DFT results

Task: estimate the r2SCAN+rVV10//rev-vdW-DF2 result for the conversion of surface-bound CH3OH to surface-bound CH2OH and one H adatom on Ir(211) with acac preadsorbed at an areal density of 1.6 nm⁻² (1.82 nm² cell, acac: acetylacetonate) (remark: the same calculation in rev-vdW-DF2 missed its lab check on clean surfaces' barriers; the layer has a lower arrangement that the search missed; the layer rearranges into a higher form than its reference, and a lower one may exist; the search may have missed a lower arrangement of the layer; any barrier to entering the layer is left out).
Answer: energy of the transition state relative to the gas-phase reactant -0.59 eV

Task: estimate the RPBE//rev-vdW-DF2 result for N2H4(ad) → 2 NH2(ad) on Ru(0001) (CH2CHCHCH2 precoverage: 2.0 nm⁻²) (A = 1.02 nm²) (remark: any barrier to entering the layer is left out).
Answer: energy of the transition state relative to the gas-phase reactant 0.13 eV

Task: estimate the rev-vdW-DF2 result for N2H4* → NH2NH* + H* on Cp-precovered Rh(111) (1.9 Cp/nm²) (A = 1.57 nm²) (remark: this method missed its lab check on clean surfaces' barriers; any barrier to entering the layer is left out).
Answer: energy of the transition state relative to the gas-phase reactant -0.40 eV